DFT results

Calculations on a neutral Ge monovacancy (V_Ge) (4-fold site) in La₂Pd₄InGe₃ (P-4m2) (30 atoms per supercell) with HSEsol yield a DOS within ~0.4 eV of EF of 0.526 states/eV per atom. Calculations on Li substituting for Ag in ScPd2Ag (P4/mmm) (1 in 8) with GGA-PBEsol yield a DOS within ~0.4 eV of EF of 0.450 states/eV per atom. Calculations on Sc₄TaS₂ (Cmcm) with rev-vdW-DF2 yield a DOS within ~0.4 eV of EF of 0.923 states/eV per atom. With r2SCAN+SOC, we obtain for La incorporated on the Ba sublattice (La_Ba) in BaPt₃Cu₂ (P6/mmm) (1 in every 6 substituted) a DOS within ~0.4 eV of EF of 0.460 states/eV per atom. Calculations on Ca3PdIn3Ge2 (P31m) with SOGGA yield a DOS within ~0.4 eV of EF of 0.347 states/eV per atom. Calculations on neutral Cd on the Tl site (Cd_Tl) in TlCdSb (Pnma) (24 atoms per supercell) with r²SCAN (remark: doubtful: it relaxed to a cell whose proportions differ from the given one's by over 8%) yield a DOS within ~0.4 eV of EF of 0.165 states/eV per atom. Calculations on a neutral La vacancy in LaAg4Sn (F-43m) (24-atom cell) with OFR2 yield a DOS within ~0.4 eV of EF of 0.312 states/eV per atom. With LDA, we obtain for a neutral Cu monovacancy (V_Cu) in InCuGa₂O₄ (C2/m) (32 atoms per supercell) a DOS within ~0.4 eV of EF of 0.126 states/eV per atom. Calculations on Fe4PtNi3 (P4/mmm) with GGA-PBEsol yield a DOS within ~0.4 eV of EF of 0.845 states/eV per atom, a spin polarization near the Fermi level of -24.22 % and a maximum local spin moment of 2.687 Bohr magnetons. With HSE, we obtain for Hf₄ZnGa (P4/mcc) a DOS within ~0.4 eV of EF of 0.845 states/eV per atom. Calculations on Pt substituting for Nb (7-fold site) in Nb5Se4 (I4/m) (1 in 15) with optB88-vdW yield a DOS within ~0.4 eV of EF of 0.518 states/eV per atom. Calculations on CsF₂ (I4/mmm) with optB88-vdW yield a DOS within ~0.4 eV of EF of 0.601 states/eV per atom. Calculations on Fe incorporated on the Ti sublattice (Fe_Ti) (site 2 of 3) in ordered Zr₀.₅Ti₀.₅N (C2) (1 in every 8 substituted) with GGA-PBEsol yield a DOS within ~0.4 eV of EF of 0.383 states/eV per atom, a spin polarization near the Fermi level of -7.49 %, a total spin moment ms of the cell of 3.209 Bohr magnetons and a maximum local spin moment of 2.885 Bohr magnetons. Calculations on a neutral As interstitial (Asᵢ) in Y₂ScAs₂ (P4/mbm) (30 atoms per supercell) with HLE17 yield a DOS within ~0.4 eV of EF of 0.700 states/eV per atom. Calculations on Ta incorporated on the Ti sublattice (Ta_Ti) in TiNbCo₄Al₂ (P-4m2) (1 in every 4 substituted) with vdW-DF yield a DOS within ~0.4 eV of EF of 0.884 states/eV per atom. With r2SCAN+SOC, we obtain for a neutral Sc monovacancy (V_Sc) (site 2 of 2) in LaYSc₆ (P-6m2) (24 atoms per supercell) a DOS within ~0.4 eV of EF of 1.565 states/eV per atom. With r2SCAN+SOC, we obtain for Sb incorporated on the Sn sublattice (Sb_Sn) in Ti₅Ga₂Sn (Fmmm) (1 in every 4 substituted) a DOS within ~0.4 eV of EF of 1.159 states/eV per atom. Calculations on a neutral Zr monovacancy (V_Zr) in ZrMnPt₂ (I4/mmm) (32 atoms per supercell) with GGA-PBEsol yield a DOS within ~0.4 eV of EF of 0.671 states/eV per atom, a spin polarization near the Fermi level of -39.18 %, a total spin moment ms of the cell of 29.97 Bohr magnetons and a maximum local spin moment of 3.771 Bohr magnetons. Calculations on TiNb14Al (P4/mmm) with GGA-PBEsol yield a DOS within ~0.4 eV of EF of 1.200 states/eV per atom. Calculations on ordered LaGa₀.₅Al₃.₅ (P4mm) with r2SCAN+D3(BJ)-ATM yield a DOS within ~0.4 eV of EF of 0.440 states/eV per atom. Calculations on Sr₈Sb₅Te (I-4) with r2SCAN+SOC yield a DOS within ~0.4 eV of EF of 0.510 states/eV per atom. Calculations on Zr3TiSb2As2 (P3m1) with optB88-vdW yield a DOS within ~0.4 eV of EF of 0.405 states/eV per atom. Calculations on B incorporated on the C sublattice (B_C) (site 1 of 2) in V₈Ga₂C₃N₃ (P-3m1) (11.1% B doping) with MS-PBEl yield a DOS within ~0.4 eV of EF of 0.611 states/eV per atom. With HSE, we obtain for Lu₅Rh₃ (P6₃/mcm) a DOS within ~0.4 eV of EF of 0.544 states/eV per atom.